hexagonal GaN, Rh in an interstitial position (Rh_i), charge 0, spin 1/2, about C1 symmetry, nucleus: Ga with 4 N at 1.91 to 2.04 Å and 1 Rh at 2.50 Å, 2.5 Å from the atom with the most spin
functional: DD-PBE0 on HSE06 geometries
remark: the isotropic part lacks core polarization
isotropic hf interaction constant a of ⁶⁹Ga: -42.5 MHz
axial hyperfine coupling constant b of ⁶⁹Ga (with A∥ = a + 2b): 4.07 MHz

zinc blende GaAs, Ga-B pair (Ga_As–B_Ga), charge +1, spin 1/2, about Cs symmetry, nucleus: Ga with 4 As at 2.45 to 2.47 Å, 6.24 Å from the atom with the most spin, mean of 2 alike
functional: PBEsol on HSE06 geometries
remark: probably depends on the cell's size; the isotropic part lacks core polarization
isotropic hf interaction constant a of ⁶⁹Ga: 16.7 MHz
axial hyperfine coupling constant b of ⁶⁹Ga (with A∥ = a + 2b): 5.64 MHz

β-Ga2O3, Hf-Be pair (Hf_Ga–Be_Ga), charge +1, spin 1/2, on the Ga site with 4 O at a mean 1.84 Å and the Ga site with 6 O at a mean 2.00 Å, about C1 symmetry, nucleus: Ga with 6 O at 1.91 to 2.11 Å, 2.11 Å from the atom with the most spin
functional: r²SCAN on HSE06 geometries
remark: the isotropic part lacks core polarization; in a test radical the isotropic part was over 25% off the all-electron value
isotropic hf interaction constant a of ⁶⁹Ga: -46.4 MHz
axial hyperfine coupling constant b of ⁶⁹Ga (with A∥ = a + 2b): -1.11 MHz

baddeleyite (ZrO2), Nb-Ga pair (Nb_Zr–Ga_Zr), charge +1, spin 1/2, about C1 symmetry, nucleus: Ga with 6 O at 1.91 to 2.15 Å, part of the defect, 2.15 Å from the atom with the most spin
functional: HSE06
remark: a lower, rearranged state exists; the isotropic part lacks core polarization
isotropic hf interaction constant a of ⁶⁹Ga: -43.1 MHz
axial hyperfine coupling constant b of ⁶⁹Ga (with A∥ = a + 2b): -0.74 MHz